formula  space group  functional  remark  formation energy referenced to the Pnma phases of As2S3 and Bi2S3 [meV/atom]
As1 Bi7 S12  Pm, monoclinic  HSE06+D3(BJ)  doubtful: it includes the strain energy of another functional's geometry  13.01